Computed values

Task: estimate the r2SCAN meta-GGA result for FePt2Ni (Cmmm).
Answer: lattice parameter along the a axis 5.452 angstrom, length of lattice vector b 5.455 angstrom, unit-cell edge length c 3.639 angstrom, density ρ 15.49 g/cm3, average distance from each atom to its closest neighbor 2.651 angstrom and average distance from Fe to its 12 nearest neighbors 2.676 angstrom
Measurements on FePt2Ni (ferronickelplatinum, P4/mmm) find a density of 15.39 g/cm³ (calculated from X-ray cell).

Task: estimate the r2SCAN+D3(BJ)-ATM+SOC result for Ga$_2$Ir$_2$MgY (P$\bar{3}$m1).
Answer: calculated band-gap energy 0.0 eV

Task: estimate the HISS result for AlB$_4$N$_4$P (R3m) ([11$\bar{2}$0], [1$\bar{1}$00] shear strain component = +2.4%) (remark: doubtful).
Answer: calculated band-gap energy 0.7 eV

Task: estimate the HSE06 hybrid DFT result for BeS$_3$Te$_2$Zn$_4$ (R3m) ((10$\bar{1}$0) biaxial strain, ε = +2%).
Answer: mean atomic volume 23 Å^3/atom

Task: estimate the DFT (PBEsol) result for HfTiZn2 (P4mm).
Answer: elastic stiffness constant C$_{13}$ 94.63 GPa, elastic stiffness constant C$_{33}$ 160.8 GPa, elastic stiffness constant C$_{44}$ 83.24 GPa, Poisson's ratio (Hill) 0.286, isotropic aggregate V$_P$ 4.554 km/s and transverse elastic wave velocity in the polycrystal 2.495 km/s

Q: What does r2SCAN meta-GGA give for AuCdCsSe$_2$ (Cmme) ((001) biaxial strain, ε = +0.75%)?
A: The strain energy is 0.256 meV per atom and the mean in-plane stress σ$_∥$ (positive = tensile) is 0.171 GPa.

Q: What does DFT-LDA give for Al4Sb3As (R-3m) (remark: without LO-TO splitting)?
A: The highest Γ-point phonon frequency is 281 cm-1.

Task: estimate the PET-OMAD-S (machine-learned potential) result for CdInPSe (R3m).
Answer: B$_0$ 57 GPa